r2SCAN+rVV10 run on Mg_Al–Hf_Al complex at a (101̄0)-oriented 180° domain wall in wurtzite-phase AlN, IDB* (zigzag) domain wall, defect charge 0, positions (0.333, 0.667, 0) and (-0.667, -0.333, 0) in units of the non-polar parent lattice vectors, 93 Å² of wall per defect finished: d_min(Hf) in the preferred domain = 1.97 angstrom, Bader charge of Hf in its preferred domain = 2.32 e
r2SCAN+rVV10 run on Hf-doped 180° (100) domain wall (Hf on the Zr site) in the polar orthorhombic Pca2_1 phase of Hf₀.₅Zr₀.₅O₂, tetragonal distortion pattern retained, polar layers in registry, alternating (001) cation planes, q = 0, defect at fractional coordinates (0.5, 0, 0.5) of the nonpolar parent, 51 Å² of wall per defect finished: minimum Hf bond length at the lowest-energy domain-wall site = 2.04 angstrom, Bader atomic charge of Hf in the minimum-energy configuration at the domain wall = 2.73 e, d_min(Hf) in the preferred domain = 2.03 angstrom, Bader charge of Hf in its preferred domain = 2.73 e
r2SCAN+rVV10 run on Hf-doped 180° (010) domain wall (Hf on the Zr site) in the polar orthorhombic Pca2_1 phase of ZrO₂, defect of charge 0 at (0, 0, 0) in paraelectric parent coordinates, one per 54 Å² of Pbca-like wall, tetragonal pattern inverted, polar layers unshifted finished: minimum Hf bond length at the lowest-energy domain-wall site = 2.03 angstrom, Bader atomic charge of Hf in the minimum-energy configuration at the domain wall = 2.73 e, d_min(Hf) in the preferred domain = 2.03 angstrom, Bader charge of Hf in its preferred domain = 2.73 e
r2SCAN+rVV10 run on substitutional Hf on the Ga site at the 180° domain wall lying in the (101̄0) plane of wurtzite GaN, IDB* boundary (zigzag), defect carrying charge +1, sheet density of one defect per 99 Å² finished: minimum Hf bond length at the lowest-energy domain-wall site = 2.01 angstrom, Bader atomic charge of Hf in the minimum-energy configuration at the domain wall = 2.35 e, d_min(Hf) in the preferred domain = 2.03 angstrom, Bader charge of Hf in its preferred domain = 2.34 e
r2SCAN+rVV10 run on substitutional Hf on the Al site at the 180° domain wall lying in the (112̄0) plane of wurtzite AlN, IDB in the armchair configuration, defect charge q = +1, DW area of 107 Å² per defect finished: minimum Hf bond length at the lowest-energy domain-wall site = 2.00 angstrom, Bader atomic charge of Hf in the minimum-energy configuration at the domain wall = 2.35 e, d_min(Hf) in the preferred domain = 2.02 angstrom, Bader charge of Hf in its preferred domain = 2.34 e